DFT results

2H-phase MoTe₂ (P63/mmc) with 1% Br-for-Te substitution (dopant concentration 2.6×10²⁰ cm⁻³) (bulk layered crystal, periodic array of neutral dopants, at the undoped r2SCAN+rVV10 lattice, site symmetry m, no spin-orbit coupling) was studied in r²SCAN on r²SCAN+rVV10 geometries (remark: not checked against measurements; another form is close in energy, and other methods may prefer it), where its calculated mean in-gap impurity-band position ⟨E_IB⟩ − E_VBM (majority spin) equals 0.63 eV, its calculated lower edge of the spin-up (majority) impurity band in the bandgap relative to E_V equals 0.58 eV, its calculated height of the majority-spin in-gap dopant band top above the VB edge equals 0.63 eV, its occupancy of the majority-spin in-gap impurity band equals 100 %, its Br site-projected character of the majority-spin impurity band (IB) within the bandgap equals 3 % and its fraction of the majority-spin in-gap impurity band localized on the nearest neighbors of Br equals 57 %.